First-principles data

Formula, Symmetry, Case, Theory, Remark, Lowest antisite pair formation energy [eV]
NbOsGe, F4̄3m, -, r²SCAN, -, 0.00
MgZr6N, P-1, -, r²SCAN, -, 0.42
Mn₇Os₃, P2₁, -, r²SCAN, -, 0.06
Tm2Ir2Cu, Immm, -, r²SCAN, -, 0.60
Sr3AlSb3, Cmce, -, r²SCAN, another defect is cheaper, 3.13
FeCo₆, R3̄, elements: metals, r²SCAN, -, -0.04
MnP-type RhSb, -, -, r²SCAN, another defect is cheaper, 6.05
Sr₃InAs₃, Cmce, elements: metals, r²SCAN, another defect is cheaper, 2.25
WRu3, P63/mmc, -, r²SCAN, -, 0.25
L12 CoPd₃, -, -, r²SCAN, -, -0.23
Sr₂Ni₉Sb, Cmmm, -, r²SCAN, -, 0.08
defect chalcopyrite HgAl₂Se₄, I4̄, -, r2SCAN+rVV10, -, 0.59